Task: estimate the r²SCAN on r²SCAN+rVV10 geometries result for a freestanding Hf0.5Zr0.5O2 membrane with (-111) faces and 6 cation layers, derived from the monoclinic P21/c polymorph (Hf/Zr alternating plane by plane, clean surfaces, 1 substitutional Zn at Hf sites with 1 O vacancy in a 44 Å² lateral cell, dopants in the second cation layer from the surface) (remark: not checked against measurements).
Answer: E_sol relative to wurtzite ZnO (taken up) and monoclinic HfO2 (given off) 1.718 eV per Zn and dopant-induced shift in the vacuum-level step ΔE_vac (dopant side minus far side) -0.06 eV

Q: What does one-shot HSE06 on r²SCAN+rVV10 orbitals and geometries give for a cubic MgO (100) slab model (rock salt, Fm-3m, 7 cation layers, no substrate) (3×3, bare, 1 Zn for Mg per cell (79 Å²), dopants in the middle layers of the film) (remark: not checked against measurements)?
A: The solution energy (taking up wurtzite ZnO and giving off rock-salt MgO) is 0.232 eV per Zn.

Q: What does r²SCAN on r²SCAN+rVV10 geometries give for a free-standing (110) film of 6 cation layers cut from rutile (P42/mnm) TiO2 (2×1 cell, bare, doped with 1 Zn for Ti and 1 O vacancy per 38 Å² cell, dopants in the second cation layer) (remark: not checked against measurements)?
A: The solution energy (taking up wurtzite ZnO and giving off rutile TiO2) is 1.881 eV per Zn and the dopant-induced shift in the vacuum-level step ΔE_vac (dopant side minus far side) is 0.48 eV.

Task: estimate the PBEsol on r²SCAN+rVV10 geometries result for a freestanding ZrO2 membrane with (-111) faces and 6 cation layers, derived from the monoclinic P21/c polymorph (Zr-site Zn doping at mid-thickness, 1 Zn and 1 vacant O site per 44 Å² of film, uncapped) (remark: not checked against measurements).
Answer: E_sol relative to wurtzite ZnO (taken up) and monoclinic ZrO2 (given off) 2.096 eV per Zn and absolute change in vacuum-level offset upon doping 0.36 eV